First-principles data

When a 2D sheet of Sb2S3 (antimony trisulfide) is calculated with PBE+D4, the ionization potential is 5.81 eV.
We ran RPBE on SrNi2As2 in No. 139 ((001) biaxial strain, ε = +2%) and found that its density of states within about 0.2 eV of the Fermi level is 0.647 states/eV per atom, its energy relative to the unstrained cell is 4.777 meV/atom and its mean in-plane stress, positive in tension is 1.940 GPa.